Calculations on TaSnS4 (Cmmm) with SCAN yield an electronic density of states near the Fermi level (within about 0.2 eV) of 0.258 states/eV per atom.
Calculations on Tl2IBr (P4/mmm) with PBEsol yield an elastic modulus C13 of 5.17 GPa, an elastic modulus C33 of 47.45 GPa and an elastic modulus C44 of 2.78 GPa.